DFT results

Compound & Symmetry & System & Method & Result \\
\hline
Ca4MgTe3S2 & Imm2, #44 & - & HSE06 & maximum phonon frequency at Γ (simulation cell) 291.6 cm^-1 \\
MgB2GeO6 & R-3, #148 & +4.5% (11-20) biaxial strain & PBEsol & εs 11 \\
Pt3Ni2Au & P4/mmm, #123 & external pressure of 7.5 GPa & PBEsol & density of states N(E) averaged over approximately EF ± 0.2 eV 1.255 states/eV per atom; spin polarization ratio near the Fermi energy -33.60 %; maximum atom-resolved spin moment 0.672 μB \\
Pb2Sn2SeTe3 & R3m, #160 & - & HSE06 & cell volume per atom 32 Å3/atom \\
Pb2CdO2I2 & C2/m, #12 & - & B3LYP & calculated direct gap Eg,dir 3.680 eV \\
BeHgS2 & R3m & - & PET-OMAD-S (machine-learned potential) & bulk elastic modulus 69 GPa \\
WPt & Pmma, #51 & - & PBEsol & cell volume per atom 15 Å3/atom \\
Mg4Pt2InAl & P-6m2, #187 & - & PBEsol & min. optical phonon freq. at Γ (imag. as negative) 56.50 cm^-1 \\
CrB-type ZrAl & - & - & r2SCAN & min. optical phonon freq. at Γ (imag. as negative) 131.6 cm^-1 \\
MnIn2S2Se2 & P1, #1 & - & PBEsol+DMFT & maximum long-time d-shell magnetic moment in the paramagnetic phase 4.789 μB; max. instantaneous d moment 4.811 μB \\
Ni3In2Te2 & R-3m & - & PBEsol & E_form -0.2 eV atom⁻¹ \\
Li3VTe4 & P-43m, #215 & - & rev-vdW-DF2 & cell volume per atom 33 Å3/atom \\
Sc2SnN3 & Immm & - & AM05 & density of states N(E) averaged over approximately EF ± 0.2 eV 0.252 states/eV per atom \\
PbCd4SeTe4 & I4/mmm, #139 & - & HSE06 & E_form -0.4 eV atom⁻¹ \\
YScIn2N4 & P4mm & - & HISS & bulk elastic modulus 200 GPa \\
CaMoN2 & P63/mmc & - & HSE06 & cell volume per atom 11 Å3/atom \\